Simulation summary

When the Fe_{i} defect in low quartz (SiO2) (net spin 3 μB at charge +1 and 4 μB at charge 0, in a metastable form at charge +1) is calculated with HISS (remark: from an extrapolated curve; such values missed their lab check), the relaxation energy (charge 0, from the geometry of charge +1) is 2.65 eV.
When Ta on Hf's site in HfO2 (Pca21) (net spin 0 μB at charge -3 and 1 μB at charge -4) is calculated with HISS (remark: such values missed their lab check), the relaxation energy (charge -3, from the geometry of charge -4) is 1.33 eV, the Huang Rhys factor (charge -3, from the geometry of charge -4) is 62, the effective phonon energy (charge -3, along the -3/-4 configuration coordinate) is 18 meV, the relaxation energy (charge -4, from the geometry of charge -3) is 1.01 eV, the Huang Rhys factor (charge -4, from the geometry of charge -3) is 53 and the effective phonon energy (charge -4, along the -3/-4 configuration coordinate) is 14 meV.
When the Ga_{N} defect in GaN (net spin 2 μB at charge +2 and 3 μB at charge +1) is calculated with HSE06 (remark: such values missed their lab check), the relaxation energy (charge +2, from the geometry of charge +1) is 0.61 eV, the Huang Rhys factor (charge +2, from the geometry of charge +1) is 24, the effective phonon energy (charge +2, along the +2/+1 configuration coordinate) is 21 meV, the relaxation energy (charge +1, from the geometry of charge +2) is 0.80 eV, the Huang Rhys factor (charge +1, from the geometry of charge +2) is 25 and the effective phonon energy (charge +1, along the +2/+1 configuration coordinate) is 28 meV.
When the Ni_{Si} defect in beta-SiC (net spin 2 μB at charge 0 and 3 μB at charge -1) is calculated with HSE06 (remark: such values missed their lab check), the relaxation energy (charge 0, from the geometry of charge -1) is 0.26 eV, the Huang Rhys factor (charge 0, from the geometry of charge -1) is 3.7, the effective phonon energy (charge 0, along the 0/-1 configuration coordinate) is 59 meV, the relaxation energy (charge -1, from the geometry of charge 0) is 0.28 eV, the Huang Rhys factor (charge -1, from the geometry of charge 0) is 3.8 and the effective phonon energy (charge -1, along the 0/-1 configuration coordinate) is 62 meV.
When P on N's site in beta-Si3N4 (P63/m) (on the N site with 3 Si neighbours at a mean 1.73 Å, net spin 1 μB at charge +1 and 0 μB at charge 0, in a metastable form at charge 0) is calculated with DD-r2SCAN (remark: one charge is never the lowest (negative U); such values missed their lab check), the relaxation energy (charge +1, from the geometry of charge 0) is 0.77 eV, the Huang Rhys factor (charge +1, from the geometry of charge 0) is 10, the effective phonon energy (charge +1, along the +1/0 configuration coordinate) is 66 meV, the relaxation energy (charge 0, from the geometry of charge +1) is 0.83 eV, the Huang Rhys factor (charge 0, from the geometry of charge +1) is 11 and the effective phonon energy (charge 0, along the +1/0 configuration coordinate) is 69 meV.
We ran HSE06 on Sn on Ga's site next to a vacancy of O in InGaZnO4 (P2/m) (with its cations ordered, on the O site with 1 Ga + 3 In neighbours at a mean 2.15 Å, net spin 0 μB at charge +3 and 1 μB at charge +2, in a metastable form at charge +2) (remark: one charge is never the lowest (negative U); the pair isn't bound at some charges; such values missed their lab check) and found that its relaxation energy (charge +3, from the geometry of charge +2) is 1.53 eV.
We ran DD-r2SCAN on the Pt_{Ge} defect in Ge (net spin 0 μB at charge 0 and 1 μB at charge -1) (remark: the spin is unsure; such values missed their lab check) and found that its relaxation energy (charge 0, from the geometry of charge -1) is 0.15 eV, its Huang Rhys factor (charge 0, from the geometry of charge -1) is 18, its effective phonon energy (charge 0, along the 0/-1 configuration coordinate) is 9 meV, its relaxation energy (charge -1, from the geometry of charge 0) is 0.07 eV, its Huang Rhys factor (charge -1, from the geometry of charge 0) is 10 and its effective phonon energy (charge -1, along the 0/-1 configuration coordinate) is 7 meV.
When the V_{Ga} defect in β-Ga2O3 (#12) (on the Ga site with 4 O neighbours at a mean 1.84 Å, net spin 2 μB at charge +1 and 1 μB at charge 0) is calculated with HSE06 (remark: the same atoms are lower as another defect; one charge is never the lowest (negative U); such values missed their lab check), the relaxation energy (charge +1, from the geometry of charge 0) is 1.31 eV, the Huang Rhys factor (charge +1, from the geometry of charge 0) is 37, the effective phonon energy (charge +1, along the +1/0 configuration coordinate) is 30 meV, the relaxation energy (charge 0, from the geometry of charge +1) is 1.37 eV, the Huang Rhys factor (charge 0, from the geometry of charge +1) is 37 and the effective phonon energy (charge 0, along the +1/0 configuration coordinate) is 32 meV.
We ran DD-r2SCAN on Sn on Si's site next to a vacancy of Si in diamond cubic Si (Fd-3m) (net spin 1 μB at charge +1 and 2 μB at charge 0) (remark: it has rearranged away from the named sites; the spin is unsure; such values missed their lab check) and found that its relaxation energy (charge +1, from the geometry of charge 0) is 0.03 eV, its Huang Rhys factor (charge +1, from the geometry of charge 0) is 1.0, its effective phonon energy (charge +1, along the +1/0 configuration coordinate) is 25 meV, its relaxation energy (charge 0, from the geometry of charge +1) is 0.03 eV, its Huang Rhys factor (charge 0, from the geometry of charge +1) is 1.1 and its effective phonon energy (charge 0, along the +1/0 configuration coordinate) is 27 meV.
When the V_{C} defect in C (#227) (net spin 3 μB at charge -1 and 2 μB at charge -2) is calculated with r²SCAN (remark: such values missed their lab check), the relaxation energy (charge -1, from the geometry of charge -2) is 0.11 eV, the Huang Rhys factor (charge -1, from the geometry of charge -2) is 1.5, the effective phonon energy (charge -1, along the -1/-2 configuration coordinate) is 77 meV, the relaxation energy (charge -2, from the geometry of charge -1) is 0.09 eV, the Huang Rhys factor (charge -2, from the geometry of charge -1) is 1.3 and the effective phonon energy (charge -2, along the -1/-2 configuration coordinate) is 73 meV.
When the H_{i} defect in AlN (net spin 1 μB at charge 0 and 0 μB at charge -1) is calculated with r²SCAN (remark: one charge is never the lowest (negative U); such values missed their lab check), the relaxation energy (charge 0, from the geometry of charge -1) is 1.07 eV, the Huang Rhys factor (charge 0, from the geometry of charge -1) is 17, the effective phonon energy (charge 0, along the 0/-1 configuration coordinate) is 58 meV, the relaxation energy (charge -1, from the geometry of charge 0) is 1.32 eV, the Huang Rhys factor (charge -1, from the geometry of charge 0) is 18 and the effective phonon energy (charge -1, along the 0/-1 configuration coordinate) is 68 meV.
We ran HSE06 on a vacancy of Zr in HfZrO4 (Pc) (net spin 1 μB at charge -1 and 0 μB at charge -2) (remark: such values missed their lab check) and found that its relaxation energy (charge -1, from the geometry of charge -2) is 1.47 eV, its Huang Rhys factor (charge -1, from the geometry of charge -2) is 36, its effective phonon energy (charge -1, along the -1/-2 configuration coordinate) is 37 meV, its relaxation energy (charge -2, from the geometry of charge -1) is 1.60 eV, its Huang Rhys factor (charge -2, from the geometry of charge -1) is 37 and its effective phonon energy (charge -2, along the -1/-2 configuration coordinate) is 39 meV.
We ran r²SCAN on the Re_{Zr} defect in m-ZrO2 (net spin 3 μB at charge 0 and 2 μB at charge -1) (remark: from an extrapolated curve; such values missed their lab check) and found that its relaxation energy (charge -1, from the geometry of charge 0) is 0.59 eV and its Huang Rhys factor (charge -1, from the geometry of charge 0) is 11.